{"compound": "rhombohedral Pr(HCO2)3", "space_group": "R3m, rhombohedral", "method": "r²SCAN", "Pr root mean square displacement (1D RMSD) at 298 K [angstrom]": 0.076, "H root mean square displacement (1D RMSD) at 298 K [angstrom]": 0.212, "C root mean square displacement (1D RMSD) at 298 K [angstrom]": 0.111, "O root mean square displacement (1D RMSD) at 298 K [angstrom]": 0.118}
{"compound": "Sr5CaTe6", "space_group": "C2/m", "method": "r2SCAN+rVV10", "Sr root mean square displacement (1D RMSD) at 298 K [angstrom]": 0.109, "Ca root mean square displacement (1D RMSD) at 298 K [angstrom]": 0.116, "Te root mean square displacement (1D RMSD) at 298 K [angstrom]": 0.105}
{"compound": "Zr2TiNi4Sb4", "space_group": "I-42m", "method": "r²SCAN", "Zr root mean square displacement (1D RMSD) at 298 K [angstrom]": 0.062, "Ti root mean square displacement (1D RMSD) at 298 K [angstrom]": 0.070, "Ni root mean square displacement (1D RMSD) at 298 K [angstrom]": 0.071, "Sb root mean square displacement (1D RMSD) at 298 K [angstrom]": 0.069}
{"compound": "BiRhO3", "space_group": "Pnma", "method": "r²SCAN", "Bi root mean square displacement (1D RMSD) at 298 K [angstrom]": 0.079, "Rh root mean square displacement (1D RMSD) at 298 K [angstrom]": 0.056, "O root mean square displacement (1D RMSD) at 298 K [angstrom]": 0.092}
{"compound": "CrB-type HfAl", "method": "r²SCAN", "Hf root mean square displacement (1D RMSD) at 298 K [angstrom]": 0.068, "Al root mean square displacement (1D RMSD) at 298 K [angstrom]": 0.078}
{"compound": "orthorhombic Ba1 O4 S1", "space_group": "Pnma, orthorhombic", "method": "r²SCAN", "Ba root mean square displacement (1D RMSD) at 298 K [angstrom]": 0.106, "S root mean square displacement (1D RMSD) at 298 K [angstrom]": 0.096, "O root mean square displacement (1D RMSD) at 298 K [angstrom]": 0.133}
{"compound": "orthorhombic B2 C3 Th2", "space_group": "Pnnm, orthorhombic", "method": "r²SCAN", "Th root mean square displacement (1D RMSD) at 298 K [angstrom]": 0.059, "B root mean square displacement (1D RMSD) at 298 K [angstrom]": 0.073, "C root mean square displacement (1D RMSD) at 298 K [angstrom]": 0.074}
{"compound": "Al2AsP", "space_group": "I-42d", "method": "r²SCAN", "Al root mean square displacement (1D RMSD) at 298 K [angstrom]": 0.087, "As root mean square displacement (1D RMSD) at 298 K [angstrom]": 0.081, "P root mean square displacement (1D RMSD) at 298 K [angstrom]": 0.081}